DFT results

formula & symmetry & theory & remark & ΔEf [eV/atom] & observed \\
\hline
ordered SnS1.5Se0.5 & P-3m1 & r2SCAN meta-GGA & doubtful: it includes the strain energy of another functional's geometry & -0.49 & - \\
AuNaRbAs & Ama2 & r²SCAN+D4 & - & -0.50 & - \\
V2HfCN2 & I4mm & HSE06 hybrid DFT & - & -1.08 & - \\
NbTa2Ge2 & P4/mbm & HSE06 hybrid DFT & - & -0.44 & - \\
SnSr2S4 & P21/m & HSE06 hybrid DFT & - & -1.50 & - \\
PdPtSc2 & P4/mmm & DFT-LDA & - & -1.09 & - \\
Cu3Ni2Mg & P6/mmm & PET-OMat-S (machine-learned potential) & - & -0.03 & - \\
InCdNO & Pmc21 & HSE06 hybrid DFT & - & -0.43 & - \\
Cu2GeS2Se & Imm2 & DFT (PBEsol) & - & -0.33 & - \\
elpasolite CuNaK2F6 & - & SevenNet-0 (machine-learned potential) & - & -2.29 & - \\
GaPt2TiLa & I-4m2 & PET-MAD-S 1.6 (machine-learned potential) & - & -1.08 & - \\
InPdRuCa & F-43m & r2SCAN meta-GGA & - & -0.23 & - \\
TiSi4C5 & I-4 & DFT (PBEsol) & - & -0.16 & - \\
SnNi & P63/mmc & HSE06 hybrid DFT & - & -0.28 & SnNi (phase not stated): formation enthalpy = -62.7 kJ/mol (298 K) \\
Mg2ScPd3 & P4/mmm & TM & doubtful: it includes the strain energy of another functional's geometry & -0.70 & - \\
Ag2CuCoBa4N2 & I4/mmm & SevenNet-l3i5 (machine-learned potential) & - & -0.29 & - \\
Ca4Al6O13 (C4A3) & I-43m & DFT (PBEsol) & - & -3.06 & - \\
RuIrW2 & P4/mmm & r2SCAN meta-GGA & - & -0.10 & - \\
HgZn2LaSi & I4mm & r²SCAN+SOC & - & -0.49 & - \\
Ga2AuLa3 & P4/mmm & HSE06 hybrid DFT & - & -0.67 & - \\
SnPo & F-43m & r²SCAN+rVV10+SOC & - & 0.23 & - \\
Ca3MoO6 & R-3 & DFT-LDA & doubtful: it includes the strain energy of another functional's geometry & -3.14 & - \\
AlHf2N & Immm & DFT (PBEsol) & - & -0.77 & - \\
KH2N & P21/m & RPA@r²SCAN & - & -0.36 & formation enthalpy = -118 kJ/mol (298 K) \\
TiSc7 & P-6m2 & PET-OMAD-S (machine-learned potential) & - & 0.04 & - \\
InLuK2O4 & P2/m & SevenNet-0 (machine-learned potential) & - & -2.22 & - \\
B6AsP3Sb2 & P1 & PBEsol+D3 & doubtful: it includes the strain energy of another functional's geometry & -0.06 & - \\
PbGe2Si2 & R3m & DFT-LDA & doubtful: it includes the strain energy of another functional's geometry & 0.26 & - \\
Al2Hf3B4 & R32 & RPA@r²SCAN & - & -0.50 & - \\
PbSr4Te5 & I4/m & DFT-LDA & - & -1.48 & - \\
In3P2Sb & Imm2 & PET-MAD-S 1.6 (machine-learned potential) & - & -0.30 & - \\
In2NaKBr4 & P2/m & SCAN & doubtful: it includes the strain energy of another functional's geometry & -1.37 & - \\